Computed values

## Rh2Al3 (I4/mmm)
r²SCAN results
remark: elastically unstable
elastic constant (C11): 147 GPa
elastic constant (C12): 259 GPa
elastic constant (C13): 137 GPa
elastic constant (C33): 278 GPa
elastic constant (C44): 104 GPa
elastic constant (C66): 102 GPa

## YZn2Sn2 (Cmcm)
r²SCAN results
elastic constant (C11): 130 GPa
elastic constant (C12): 48.5 GPa
elastic constant (C13): 44.3 GPa
elastic constant (C22): 94.0 GPa
elastic constant (C23): 50.8 GPa
elastic constant (C33): 122 GPa

## LaOS (Cmce)
r²SCAN results
elastic constant (C44): 64.6 GPa
elastic constant (C55): 30.0 GPa
elastic constant (C66): 29.4 GPa

## ScHf2TaC4 (P2/m)
r²SCAN results
elastic constant (C11): 508 GPa
elastic constant (C12): 117 GPa
elastic constant (C13): 123 GPa
elastic constant (C22): 501 GPa
elastic constant (C23): 123 GPa
elastic constant (C33): 491 GPa

## LaPd8P2 (C2/m)
r²SCAN results
elastic constant (C46): -8.3 GPa

## Pd2PtCu2Au2 (C2/m)
r²SCAN results
elastic constant (C11): 239 GPa
elastic constant (C12): 166 GPa
elastic constant (C13): 134 GPa
elastic constant (C22): 204 GPa
elastic constant (C23): 156 GPa
elastic constant (C33): 239 GPa

## HfCoB4 (Pbam)
r²SCAN results
elastic constant (C44): 147 GPa
elastic constant (C55): 153 GPa
elastic constant (C66): 231 GPa

## InGa2Sn4 (Cmmm)
r²SCAN results
elastic constant (C11): 82.8 GPa
elastic constant (C12): 26.5 GPa
elastic constant (C13): 27.8 GPa
elastic constant (C22): 58.7 GPa
elastic constant (C23): 52.5 GPa
elastic constant (C33): 80.0 GPa

## ScPt2 (C2/m)
r²SCAN results
elastic constant (C11): 268 GPa
elastic constant (C12): 155 GPa
elastic constant (C13): 128 GPa
elastic constant (C22): 256 GPa
elastic constant (C23): 135 GPa
elastic constant (C33): 305 GPa

## thulium tritelluride (Cmcm)
r2SCAN+rVV10 results
elastic constant (C11): 106 GPa
elastic constant (C12): 12.1 GPa
elastic constant (C13): 75.2 GPa
elastic constant (C22): 61.0 GPa
elastic constant (C23): 10.9 GPa
elastic constant (C33): 110 GPa

## YIr2Zn3 (P6/mmm)
r²SCAN results
elastic constant (C11): 240 GPa
elastic constant (C12): 106 GPa
elastic constant (C13): 94.7 GPa
elastic constant (C33): 266 GPa
elastic constant (C44): 25.5 GPa

## C14 PrMn2 (P63/mmc)
r²SCAN results
elastic constant (C11): 90.4 GPa
elastic constant (C12): 25.1 GPa
elastic constant (C13): 26.2 GPa
elastic constant (C33): 100 GPa
elastic constant (C44): 35.3 GPa